Q: What does r²SCAN+rVV10 give for TiSnTe6 (C2/m)?
A: The n(Ti 3d) per atom summed over filled states is 2.9, the barycentre of the filled part of the Ti 3d band referenced to the valence band edge E_v is -1.90 eV, the n(Sn 5s) per atom summed over filled states is 1.6, the barycentre of the filled part of the Sn 5s band referenced to the valence band edge E_v is -6.96 eV, the n(Sn 5p) per atom summed over filled states is 2.2 and the n(Te 5s) per atom summed over filled states is 1.9.